Calculated properties

With ωB97M-V//ωB97X-D3(BJ), we obtain for dissociative electron attachment to gas-phase SbO2Br yielding SbO2⁻ + Br (remark: not checked against measurements) a thermochemical threshold energy at 0 K of -1.63 eV. Calculations on a vanadium substitutional on Sn in rutile stannic oxide (net charge +1 e) with r2SCAN meta-GGA yield a Bader charge of O (mean over 6 atoms 1.9 Å from the defect's centre) of -1.17 e, a Bader charge of Sn (mean over 2 atoms 3.2 Å from the defect's centre) of 2.56 e, a Bader charge of O (mean over 3 atoms 3.6 Å from the defect's centre) of -1.27 e, a Bader charge of O (one atom 3.7 Å from the defect's centre) of -1.27 e and a Bader charge of Sn (mean over 3 atoms 3.7 Å from the defect's centre) of 2.57 e. With PBEsol ΔSCF on r2SCAN+rVV10 geometries, we obtain for an Al atom (bonded to 4 Cl) of intact adsorbed Al2Cl6 on low-cristobalite SiO2 (101) facet terminated by single silanols at 4.9/nm² (adsorption density 0.61 nm⁻²) (remark: not checked against measurements; partly dissociated, with a bond stretched by over 18%; at best metastable, as a reacted form is lower) a core-level Al 2p3/2 binding-energy shift (relative to Al bonded to 4 Cl in gaseous Al2Cl6) of -1.38 eV. With r2SCAN + T-matrix and Boltzmann transport, we obtain for H on O's site in wurtzite BeO in P63mc (charge -1, H relaxed off the site, like an interstitial beside a vacancy, no free-carrier scattering, 1e20 defects/cm³, averaged over directions) (remark: this method missed its lab check on dopants that give free carriers; the defect's scattering is probably a little low) a lattice thermal conductivity at 300 K (with only the defect's force-constant change) of 149 W/(m K). Calculations on interstitial H in β-Si3N4 in P63/m (net spin 1 μB at charge 0 and 0 μB at charge -1, in a metastable form at charge -1) with HSE06 hybrid DFT (remark: one charge is never the lowest (negative U)) yield a mass-weighted displacement ΔQ between the charge states (0/-1) of 2.89 amu^½ Å and a largest displacement of an atom between the charge states (0/-1) of 0.75 Å. Calculations on CH3C(O)CHCHCHCH* + O* → CH3C(O)CHCCHCH* + OH* on Ir(111) with harmonic transition-state theory on rev-vdW-DF2 (remark: this method missed its lab check on barriers) yield a log10 of the forward rate constant in s⁻¹ (200 °C, per site at unit coverages) of -0.6, a log10 of the forward rate constant in s⁻¹ (300 °C, per site at unit coverages) of 1.9, a log10 of the forward rate constant in s⁻¹ (400 °C, per site at unit coverages) of 3.6 and a log10 of the backward rate constant in s⁻¹ (300 °C, per site at unit coverages) of 1.2. With r2SCAN+rVV10, we obtain for HfI4 adsorbed on Ru(0001), with a quarter layer of O in hcp hollows (2×2) (coverage 0.99 per nm², intact) (remark: partly dissociated, with a bond stretched by over 18%; a bond of the surface opens) a net Bader charge on the adsorbate of 0.61 e and a work function change on adsorption of -0.21 eV. Calculations on gaseous IrCp2 (name: bis(cyclopentadienyl)iridium) with binary-encounter-Bethe (BEB) theory on Hartree-Fock orbitals with an ωB97M-V threshold (remark: not checked against measurements; Hartree-Fock's electronic state may differ from DFT's) yield a peak total electron-impact ionization cross section of 28.9 Å² and an electron energy at the peak of the ionization cross section of 72 eV. Calculations on MoBr4 in C2/m with RPBE//rev-vdW-DF2 (remark: not checked against measurements; open d shells are described poorly without a U) yield a harmonic free energy of formation at 200 °C (from solid Mo and Br2 gas at 1 bar) of -0.130 eV/atom, a harmonic free energy of formation at 300 °C (from solid Mo and Br2 gas at 1 bar) of -0.066 eV/atom and a harmonic free energy of formation at 400 °C (from solid Mo and Br2 gas at 1 bar) of -0.003 eV/atom. Calculations on the etch step (*Si)SiHCl2 + HF(g) + H2O(g) → *SiH + H2O(g) + SiHCl2F(g) (HF breaking the last Si-Si back bond, with H2O as the proton's relay) on Si(111) with a single hydrogen atom chemisorbed on each first-layer silicon atom (1.15 nm² surface cell) with r2SCAN+rVV10 yield a change in the cell's outward dipole (at the transition state, from the surface before the step) of 0.18 e Å, a Hirshfeld charge of the reacting F atom (at the transition state) of -0.21 e, a Hirshfeld charge of the reacting O atom (at the transition state) of -0.07 e and a change in the cell's outward dipole (after the step, with any gaseous product gone, from the surface before the step) of 0.16 e Å. Calculations on an O atom (bonded to 2 Ga and 1 Zn; 3.95 Å from the defect) at an O vacancy (charge +2; the missing O was bonded to 1 In and 2 Ga; nearest metals In at 1.8 Å, Ga at 1.9 Å, Ga at 2.2 Å, Ga at 3.5 Å and Zn at 3.7 Å) in amorphous indium gallium zinc oxide with an atomic ratio of In:Ga:Zn = 1:2:1 with r2SCAN meta-GGA (remark: not checked against measurements; a learned potential made the glass; includes a lasting rearrangement of the glass; without the cell's charged background, about 0.2 eV higher per unit of positive charge; with the core hole its sign may differ) yield an initial-state O 1s binding-energy shift (relative to its element's mean in the defect-free film) of -0.24 eV and an initial-state O 1s binding-energy shift (relative to the same atom without the defect) of -0.02 eV. With B2GP-PLYP-D3(BJ)//ωB97X-D3(BJ), we obtain for gaseous AsOI2 (name: diiodooxoarsenic) (remark: not checked against measurements) a vertical ionization energy of 8.95 eV, an adiabatic ionization energy (the cation is rearranged) of 8.02 eV and an adiabatic electron affinity of 4.17 eV.